Simulation summary

DFT-HSE06 gives a substitutional Ru dopant in germanium (at the measured lattice, charge -1, spin 1/2, about C3v symmetry, nucleus: Ge with 1 Ru at 2.37 Å and 3 Ge at 2.45 Å, 2.37 Å from the atom with the most spin) (remark: sensitive to the k-mesh; rough, as it's sensitive to the k-mesh; the isotropic part lacks core polarization) an isotropic component of the germanium-73 hyperfine tensor of -45.5 MHz and a b(⁷³Ge) (hyperfine tensor with A∥ = a + 2b) of -2.10 MHz. r²SCAN on HSE06 geometries gives an Al dopant on a Ge site adjacent to a N dopant on an O site in argutite (germanium oxide) (charge +1, spin 1/2, about C1 symmetry, nucleus: Ge with 6 O at 1.82 to 2.03 Å, 2.78 Å from the atom with the most spin) (remark: this charge is never the stable one; the isotropic part lacks core polarization) an isotropic component of the germanium-73 hyperfine tensor of -9.36 MHz and a b(⁷³Ge) (hyperfine tensor with A∥ = a + 2b) of -0.90 MHz.